Q: What does r2SCAN on r2SCAN+rVV10 geometries give for a surface Al atom (bonded to 5 O, and to S of the adsorbate; 2.0 Å below the adsorbate-free surface's top heavy atom) beside intact adsorbed MeSH on a-Al2O3 functionalized with OH at 7.2 groups/nm² (adsorption density 0.90 nm⁻²) (remark: one small patch, and a learned potential made the glass; the surface is metastable, as it has a lower form)?
A: The Bader charge on Al in the ground state is 2.50 e and the Al Bader charge (core-hole state, incl. hole charge) is 2.86 e.